Simulation summary

hcp silver (0001) surface (P63/mmc), 9.7 Å thick film by PBE+SOC => work function Φ 4.4 eV; vs experiment: Ag (Fm-3m): work function = 4.6 eV
3R-WS2 (R3m), sheet, 2 layers by LDA (remark: doubtful) => CBM depth below vacuum 3.7 eV
Ta6CN2 (P312) by r²SCAN => calculated electronic band gap 0.0 eV
lithium barium hydride (Pm-3m), neutral vacancy on the Li sublattice, 40 atoms per supercell, pure elements as reference by SevenNet-0 (machine-learned potential) => defect formation energy 1.7 eV
MnFe3 (11-20) surface (P-6m2), 3.7 Å thick film by PBEsol (remark: doubtful) => work function Φ 4.6 eV
KSbSe2 (0 0 1) surface (P2/c), 12.5 Å thick film by HSE06@PBE (remark: doubtful: the step to a band edge, which was taken from another method's bands, may not hold here) => valence band maximum below the vacuum level 5.3 eV
Si4GeC3 (P-43m), P incorporated on the Si sublattice, P doping level: 25% by PBEsol => density of states N(E) averaged over approximately EF ± 0.4 eV 0.147 states/eV per atom
ordered Sn0.5Ge0.5O2 (1 0 0) surface (I-4m2), 3.9 Å thick film by HSE06@PBE => CBM depth below vacuum 5.0 eV
SnC3Si12 (P3m1) by PBEsol => volume 17 Å³/atom
TiNbRu4Al2 (R-3m), (10-10) surface, 3.7 Å film by PBEsol => work function Φ 4.3 eV
Ge2Si5 (Cm), neutral Ge-on-Si antisite defect (site 2 of 10), 42-atom cell, Si-rich growth conditions by PBEsol (remark: doubtful) => defect formation energy 0.0 eV
Ba4Zr3SnO12 (P4/mmm) by HSE06 => calculated largest gap near EF 4.390 eV, calculated energy of the lowest unoccupied state relative to the highest occupied state 4.390 eV
In3GaSe2S2 (P3m1) by PBEsol+D3(BJ) => me* 0.10 m0
In2AlPAs2 (0 1 0) surface (Cm), 8.4 Å thick film by PBE => ⟨dNN⟩ 2.470 Å, slab thickness between the outermost nuclei 6.970 Å, minimum interatomic distance 2.334 Å
HfTiN2 (P-6m2), Sn substituting for Ti, 1 in 9 by PET-MAD-S 1.6 (machine-learned potential) => substitution energy 6.4 eV
ordered SnS0.5Se0.5 (1 0 0) surface (Pmn21), 6.2 Å thick film by vdW-DF => CBM depth below vacuum 4.3 eV